- cation-ordered rock salt Li3NbO4: HSE06 hybrid DFT computed band-gap energy 5.65 eV
- orthorhombic SrMgH4 (space group Cmc2_1, No. 36): HSE06 hybrid DFT computed band-gap energy 3.70 eV
- monoclinic Zn8Ge8BiSb15 (space group C2, No. 5): HSEsol computed band-gap energy 0.53 eV
- rhombohedral ordered Mg0.5Hg0.5Se0.5S0.5 (space group R3m, No. 160): G0W0 with spin-orbit coupling computed band-gap energy 1.39 eV
- trigonal ScAgPo2 (space group P-3m1, No. 164): HSE06 hybrid DFT computed band-gap energy 0.71 eV
- SnGe4O9 (space group P321): HSE06 hybrid DFT computed band-gap energy 4.42 eV
- C2H6P2S6 (space group P21/c): GW (G0W0@r²SCAN) computed band-gap energy 3.74 eV
- tetragonal In2GeS (space group I-42d, No. 122): HSE06 hybrid DFT computed band-gap energy 0.62 eV
- vacancy-ordered double perovskite Cs2SnBr6 (space group Fm-3m, No. 225): HSE06 hybrid DFT computed band-gap energy 2.50 eV
- orthorhombic SrMnO2I (space group Cmcm, No. 63): r²SCAN+U computed band-gap energy 2.55 eV
- orthorhombic Mg8B56N (space group Pmm2, No. 25), ISPIN = 1: r2SCAN meta-GGA computed band-gap energy 0.00 eV
- tetragonal HgCd15Zn16Se32 (space group I-4m2, No. 119): HSEsol computed band-gap energy 1.69 eV
- TcCo2Ga4 (space group R-3m): r2SCAN meta-GGA computed band-gap energy 0.00 eV
- Ga3O3N (space group Ima2): HSE06 hybrid DFT computed band-gap energy 2.56 eV
- cubic Y2CdIn (space group Fm-3m, No. 225): r2SCAN meta-GGA computed band-gap energy 0.00 eV
- tetragonal In2TeSe2 (space group I4_1md, No. 109): HSE06 hybrid DFT computed band-gap energy 2.20 eV